Simulation summary

ZrTi3V2C6 (space group C2/m) by GGA-PBEsol -> K0 274 GPa
CaMn2C2 (space group Fddd) by PET-OMat-S (machine-learned potential) -> K0 172 GPa
Hf4Cu4Ge2Si2BiSb3 (space group Fmm2) by PET-OMat-S (machine-learned potential) -> K0 98 GPa
Ba3SrCu2As2O2 (space group Pm) by GGA-PBEsol -> K0 55 GPa